Crystal & Symmetry & System & Method & Remark & Result & lab value \\
\hline
Re2CrMoO12 & I4/mmm & - & r2SCAN & doubtful: the cell and its end members may not have kept one structure & energy of mixing from ReMoO6 and ReCrO6 in the P4/mmm structure -16.96 meV/atom & - \\
chalcopyrite AgAlSe2(110) surface & I-42d & 10.4 Å film & PET-OMAD-S (machine-learned potential) & - & surface energy 0.37 J/m² & - \\
TaMoS4 & Pmmn & - & LDA (VWN) & doubtful & density of states within about 0.4 eV of the Fermi level 0.429 states/eV per atom & - \\
FeCu & P4/mmm & (110) surface, 7.0 Å film & PBEsol & - & work function 4.57 eV & - \\
SiC3(11-20) surface & R3m & 5.6 Å film & PBE+rVV10L & doubtful: it includes the strain energy of another functional's geometry & surface energy 1.42 J/m² & - \\
CdHg2Zn3Se6(010) surface & Cm & 6.3 Å film & MACE-MPA-0 (machine-learned potential) & - & surface energy 0.20 J/m² & - \\
TaWSi4(100) surface & C2/m & 8.0 Å film & r2SCAN & - & density of states within about 0.2 eV of the Fermi level 0.499 states/eV per atom & - \\
ordered Hf0.75Zr0.25O2 & Pmm2 & N on the O site (site 2 of 6), 6.25% N & PBEsol & - & net spin moment of the cell 1 μB & - \\
AgI & I-4m2 & under +3% of biaxial strain in the (001) plane & r2SCAN & - & calculated widest gap near the Fermi level 1.761 eV; calculated gap between filled and empty levels 1.761 eV & unstrained AgI (wurtzite, P63mc): band gap 2.8 eV (300 K) \\
ZnSnAsSb & R3m & (11-20) surface, 4.3 Å film & r2SCAN+SOC & - & electron affinity 4.27 eV & - \\
Au3Cu & Pm-3m & neutral Au vacancy, 32-atom cell & r2SCAN & - & mean outward shift of the defect site's first shell of neighbours -0.061 Å; largest shift of a host atom 0.096 Å & - \\
Co6NiPdSi8 & R3 & - & LDA & doubtful: it includes the strain energy of another functional's geometry & energy of formation -0.66 eV per atom & - \\
RuCoNiCu & I-4m2 & - & PBEsol & - & lattice constant a 3.560 Å; lattice constant c 7.134 Å; density 10.37 g/cm³; mean distance to the nearest neighbour 2.517 Å; shortest distance between two atoms 2.517 Å & - \\
Hf3ZrS8 & P-3m1 & - & PBE+D3(BJ) & - & mean electron mass 0.56 electron masses & - \\
Ga2AlN2P & Cm & - & PBEsol+D3 & doubtful: it includes the strain energy of another functional's geometry & energy of formation -0.47 eV per atom & - \\
HfCl4 & P2/c & - & LDA & - & energy of formation -2.18 eV per atom & formation enthalpy -237 kcal/mol (298 K) \\
CrPtTe2 & P-3m1 & (11-20) surface, 8.3 Å film & PBEsol & - & largest spin moment on one atom 3.031 μB & - \\
NiSi & - & slab model of the (001) surface, about 14 Å thick & r2SCAN & - & density of states within about 0.2 eV of the Fermi level 0.385 states/eV per atom & - \\
ZrCl3 & P63/mcm & Hf on the Zr site, 1 in 6 & r2SCAN+rVV10 & doubtful & density of states within about 0.4 eV of the Fermi level 0.222 states/eV per atom & - \\
BaAl2Si2 & Pnma & (010) surface, 8.5 Å film & PBE & - & ionization potential 3.67 eV & - \\
Ba3N & P63/mcm & Sr substituting for Ba, 1 in 18 & BLYP & - & density of states within about 0.4 eV of the Fermi level 0.662 states/eV per atom & - \\
SnSi4CGe4(100) surface & Imm2 & 5.7 Å film & r2SCAN+D3(BJ) & - & work function 4.68 eV & - \\
Li2TaNbO6 & R3 & - & PBE & - & lattice constant a 5.250 Å; lattice constant c 14.45 Å & - \\
ordered Ge1.5Si1.5N4 & Pm & - & HSE06@PBE & - & calculated widest gap near the Fermi level 4.855 eV; calculated gap between filled and empty levels 4.855 eV & - \\